Simulation summary

Mo(NH)(OH) adsorbed on the Mo/N-terminated (001) surface of β-Mo<sub>2</sub>N by rev-vdW-DF2 → O–H bond length in the adsorbate 0.97 Å
Ta(CH<sub>3</sub>OH)N on N-terminated ε-TaN(10-11) by rev-vdW-DF2 → O–H bond length in the adsorbate 1.00 Å, Ta–N bond length in the adsorbate 1.90 Å
adsorbed SiCl<sub>3</sub>OH on Si-terminated Mo<sub>5</sub>Si<sub>3</sub>(110) by rev-vdW-DF2 → O–H bond length in the adsorbate 0.99 Å, O–Si bond length in the adsorbate 1.62 Å, longest Si–Cl bond in the adsorbed species 2.05 Å
Si-terminated MoSi<sub>2</sub>(10-11) slab (hexagonal bulk structure) with SiCl<sub>3</sub>OH adsorbed by rev-vdW-DF2 → O–H bond length in the adsorbate 0.98 Å, O–Si bond length in the adsorbate 1.62 Å, longest Si–Cl bond in the adsorbed species 2.06 Å
W(110) with adsorbed CH<sub>2</sub>CHOH by rev-vdW-DF2 → O–H bond length in the adsorbate 0.98 Å
Ru(0001) with adsorbed CHCH<sub>2</sub>OH by rev-vdW-DF2 → O–H bond length in the adsorbate 0.98 Å